Simulation summary

Task: estimate the r2SCAN+rVV10 result for a freestanding (111)-oriented ZrO2 thin film 10 cation layers thick, cut from the ferroelectric orthorhombic Pca2_1 phase (polar axis along c, clean surfaces) (remark: not checked against measurements).
Answer: effective coordination number in cation layer 1, counted from the positively polarized surface 5.4, effective coordination number in cation layer 2, counted from the positively polarized surface 6.7, effective coordination number in cation layer 3, counted from the positively polarized surface 6.6, effective coordination number in cation layer 4, counted from the positively polarized surface 6.5, effective coordination number in cation layer 5, counted from the positively polarized surface 6.5 and effective coordination number in cation layer 6, counted from the positively polarized surface 6.5

Q: What does r2SCAN+rVV10 give for a free-standing (101) film of 8 cation layers cut from tetragonal (P42/nmc) HfO2 (indexed on a 3.6 × 3.6 × 5.2 Å cell, in-plane lattice relaxed, with areas as cut, bare) (remark: not checked against measurements; the film left that phase as it relaxed, and what it became depends on the search)?
A: The layer-resolved ECoN averaged over both slab faces, cation layer 1 from the surface is 6.4, the layer-resolved ECoN averaged over both slab faces, cation layer 2 from the surface is 6.7, the layer-resolved ECoN averaged over both slab faces, cation layer 3 from the surface is 6.6 and the layer-resolved ECoN averaged over both slab faces, cation layer 4 from the surface is 6.6.

Task: estimate the r2SCAN+rVV10 result for an M-phase (P21/c) Hf0.5Zr0.5O2 (-101) film with 8 layers of metal ions and vacuum on both sides (alternating Hf and Zr planes, +1.5% biaxial strain, clean surfaces) (remark: not checked against measurements).
Answer: layer-resolved ECoN averaged over both slab faces, cation layer 1 from the surface 4.8, layer-resolved ECoN averaged over both slab faces, cation layer 2 from the surface 6.7, layer-resolved ECoN averaged over both slab faces, cation layer 3 from the surface 7.0 and layer-resolved ECoN averaged over both slab faces, cation layer 4 from the surface 6.7

Q: What does r2SCAN+rVV10 give for a free-standing (-201) film of 6 cation layers cut from β (C2/m) Ga2O3 (indexed on a 12.2 × 3.0 × 5.8 Å cell, 2×1 cell, with 1 × (O replaced by 2 F) on each face per 45 Å² cell) (remark: not checked against measurements)?
A: The layer-resolved ECoN averaged over both slab faces, cation layer 1 from the surface is 4.6, the layer-resolved ECoN averaged over both slab faces, cation layer 2 from the surface is 4.9 and the layer-resolved ECoN averaged over both slab faces, cation layer 3 from the surface is 4.9.